Calculated properties

[r²SCAN] SrZnGa2S5 (strontium zinc gallium sulfide) (Cm, No. 8): formation energy = -1.23 eV/atom
[r2SCAN+rVV10] Ti4CN2 (Pnma), no spin: formation energy = -1.55 eV/atom
[r2SCAN+U] Y4Co3TiO14 (R-3m): formation energy = -2.65 eV/atom
[r2SCAN+rVV10] HfInSbS5 (Pnma, No. 62): formation energy = -1.00 eV/atom
[r2SCAN+rVV10] LaCu3Sb2 (lanthanum copper antimonide) (Cmcm, No. 63): formation energy = -0.40 eV/atom
[r²SCAN] Ti3V2MoB12 (P6/mmm): formation energy = -0.86 eV/atom
[r²SCAN] ZrCoRh2 (Cmcm): formation energy = -0.52 eV/atom
[r2SCAN+rVV10] AgZn2InSe4 (silver zinc indium selenide) (P-3m1, No. 164): formation energy = -0.63 eV/atom
[r²SCAN] Ca-Ru-Cu compound Ca3RuCu2 (Cmcm, No. 63): formation energy = 0.02 eV/atom
[r²SCAN] FeAl2Ge (Pna21): formation energy = -0.05 eV/atom
[r²SCAN] Tl6IrO12 (thallium iridium oxide) (R-3, No. 148): formation energy = -0.77 eV/atom
[r²SCAN] CuVN2 (copper vanadium nitride) (Pna2_1, No. 33): formation energy = -0.52 eV/atom
[r²SCAN] Y-Ti-Mo-Fe compound YTi3Mo2Fe12 (P-62m, No. 189): formation energy = -0.01 eV/atom
[optB86b-vdW] HgIn2Te4 (mercury indium telluride) (R-3m, No. 166): formation energy = -0.14 eV/atom
[r²SCAN] Co-Rh-Pd compound Co3Rh2Pd (R32, No. 155): formation energy = 0.05 eV/atom
[r²SCAN] W4MnSi2 (tungsten manganese silicide) (C2, No. 5): formation energy = -0.13 eV/atom